Within PET-OMAD-S (machine-learned potential), ordered In₀.₅Al₀.₅N (space group No. 160) is found to have a Tr(κL)/3 at 300 K of 52.48 W/(m·K), a lattice contribution to the thermal conductivity normal to the c axis at 300 K of 67.70 W/(m·K) and a directionally averaged lattice thermal conductivity at 300 K without isotope scattering of 52.76 W/(m·K). When SrF2 (Fm-3m) is measured, the thermal conductivity is 8 W/(m K) (undoped). Within PET-MAD-S 1.6+D3(BJ) (machine-learned potential), cubic strontium difluoride is found to have a Tr(κL)/3 at 300 K of 9.823 W/(m·K) and a directionally averaged lattice thermal conductivity at 300 K without isotope scattering of 9.838 W/(m·K). ordered Hf₀.₅Zr₀.₅SiO₄ (space group No. 119) was studied in PET-MAD-S 1.6+D3(BJ) (machine-learned potential), where its Tr(κL)/3 at 300 K equals 18.31 W/(m·K), its lattice contribution to the thermal conductivity normal to the c axis at 300 K equals 16.00 W/(m·K), its lattice contribution to the c-axis thermal conductivity at 300 K equals 22.93 W/(m·K) and its directionally averaged lattice thermal conductivity at 300 K without isotope scattering equals 18.49 W/(m·K). Experiment gives FeSi (P213) at ambient pressure a thermal conductivity of 10.1 W/(m K) (293 K). B20 iron monosilicide (under 1.5 GPa) was studied in PET-OMAD-S (machine-learned potential), where its Tr(κL)/3 at 300 K equals 16.14 W/(m·K) and its directionally averaged lattice thermal conductivity at 300 K without isotope scattering equals 16.35 W/(m·K).